We ran HSE06//r2SCAN+rVV10 on Si(111):H, one H on each top Si atom, after substituting Cl for 7.8 H per nm² (1.15 nm² cell) (remark: r2SCAN+rVV10 missed its lab check on level shifts) and found that its shift of the vacuum level from the unmodified surface (against the potential deep in the slab) is 1.19 eV. We ran RPBE//r2SCAN+rVV10 on (100)-(2×1) Si0.5Ge0.5 with a single H on each dimer atom, after trading 1.6 H per nm² for Cl (1.23 nm² cell) (remark: one random arrangement of the alloy; r2SCAN+rVV10 missed its lab check on level shifts) and found that its shift of the vacuum level from the unmodified surface (against the potential deep in the slab) is 0.35 eV. We ran RPBE//r2SCAN+rVV10 on a rearranged bare (010)-oriented beta-Ga2O3 surface that has adsorbed 2.9 × 10¹⁴ HCl molecules/cm² (1.37 nm² cell) and found that its shift of the vacuum level from the unmodified surface (against the potential deep in the slab) is 0.05 eV. We ran RPBE//r2SCAN+rVV10 on AlN(0001), with NH2 on three in four of the top Al atoms and NH3 on the rest, after adsorbing 4.0 HF per nm² (1.00 nm² cell) (remark: the polar slab has an unscreened field) and found that its shift of the vacuum level from the unmodified surface (against the potential deep in the slab) is 0.60 eV. We ran r2SCAN+rVV10 on initially bare rutile SnO2(110), after adsorbing 0.8 HCl per nm² (1.29 nm² cell) (remark: sensitive to the slab's thickness) and found that its shift of the vacuum level from the unmodified surface (against the potential deep in the slab) is -0.01 eV. We ran r2SCAN+rVV10 on HBr/anatase-TiO2(101) (coverage 7.8 nm⁻², clean starting surface) (1.16 nm² cell) (remark: a rebuilt layer, which a real surface needn't reach) and found that its shift of the vacuum level from the unmodified surface (against the potential deep in the slab) is 1.02 eV. We ran rev-vdW-DF2//r2SCAN+rVV10 on amorphous HfO2 with 6.7 OH per nm², after adsorbing 6.7 HCl per nm² (1.20 nm² cell) (remark: a rebuilt layer, which a real surface needn't reach; one patch of a glass that a learned potential made) and found that its shift of the vacuum level from the unmodified surface (against the potential deep in the slab) is 1.52 eV. We ran rev-vdW-DF2//r2SCAN+rVV10 on initially bare wurtzite ZnO(10-10) with 1.5 O per 100 Å² each replaced by 2 Br (1.34 nm² cell) and found that its shift of the vacuum level from the unmodified surface (against the potential deep in the slab) is 0.39 eV. We ran rev-vdW-DF2//r2SCAN+rVV10 on a-InGaZnO4 with surface OH (rearranged structure) after OH → F exchange at 0.9 sites/nm² (1.16 nm² cell) (remark: one patch of a glass that a learned potential made) and found that its shift of the vacuum level from the unmodified surface (against the potential deep in the slab) is 0.06 eV. We ran rev-vdW-DF2//r2SCAN+rVV10 on the hydroxylated bixbyite In2O3(111) surface bearing 3.4 bridging OH/nm², after 3.4 OH/nm² were substituted by F (1.78 nm² cell) and found that its shift of the vacuum level from the unmodified surface (against the potential deep in the slab) is 1.50 eV. When initially bare InP(110), after adsorbing 8.2 HF per nm² (1.47 nm² cell) is calculated with RPBE//r2SCAN+rVV10 (remark: a rebuilt layer, which a real surface needn't reach; r2SCAN+rVV10 missed its lab check on level shifts), the shift of the vacuum level from the unmodified surface (against the potential deep in the slab) is 0.33 eV. We ran r2SCAN+rVV10 on initially bare MgO(100), after adsorbing 0.7 HBr per nm² (1.41 nm² cell) and found that its shift of the vacuum level from the unmodified surface (against the potential deep in the slab) is 0.99 eV. We ran HSE06//r2SCAN+rVV10 on a rearranged configuration of F-bearing a-SiO2 after HF adsorption at 4.1 molecules/nm² (1.45 nm² cell) (remark: a rebuilt layer, which a real surface needn't reach; one patch of a glass that a learned potential made) and found that its shift of the vacuum level from the unmodified surface (against the potential deep in the slab) is -0.35 eV. We ran HSE06//r2SCAN+rVV10 on (0001)-oriented GaN with OH (θ = 0.75) and H2O (θ = 0.25) on separate top Ga atoms, after F-for-OH substitution at an areal density of 2.9 × 10¹⁴ cm⁻² (1.05 nm² cell) (remark: the polar slab has an unscreened field; the starting surface has a lower form) and found that its shift of the vacuum level from the unmodified surface (against the potential deep in the slab) is 0.45 eV. When hydroxyl-terminated monoclinic ZrO2(-111) with 4.5 bridging OH/nm², loaded with 3.0 HF/nm² (1.33 nm² cell) is calculated with RPBE//r2SCAN+rVV10 (remark: a rebuilt layer, which a real surface needn't reach), the shift of the vacuum level from the unmodified surface (against the potential deep in the slab) is 0.54 eV. We ran rev-vdW-DF2//r2SCAN+rVV10 on rearranged bare β-Si3N4(0001) after 3-for-1 replacement of nitrogen by chlorine (2.7 N replaced per nm²) (1.50 nm² cell) (remark: a rebuilt layer, which a real surface needn't reach) and found that its shift of the vacuum level from the unmodified surface (against the potential deep in the slab) is 0.07 eV.